DFT results

monoclinic HfO2 [P21/c], Lu on Hf's site next to S on O's site, charge 0, spin 1/2, on the O site with 3 Hf at a mean 2.08 Å, about C1 symmetry, nucleus: S with 2 O at 2.35 to 2.57 Å, 3 Hf at 2.44 to 2.76 Å and 1 Lu at 2.89 Å, part of the defect and with the most spin; r²SCAN on HSE06 geometries (remark: this charge is never the stable one; the isotropic part lacks core polarization); isotropic hyperfine parameter a for ³³S 51.4 MHz; b(³³S) [A∥ = a + 2b] 57.5 MHz
alpha-quartz SiO2 [P3221], S on O's site next to S on O's site, charge +1, spin 1/2, about C2 symmetry, nucleus: S with 2 Si at 2.13 to 2.15 Å, part of the defect and with the most spin, mean of 2 alike; DD-PBE0 on HSE06 geometries (remark: the isotropic part lacks core polarization); isotropic hyperfine parameter a for ³³S 76.5 MHz; b(³³S) [A∥ = a + 2b] 48.0 MHz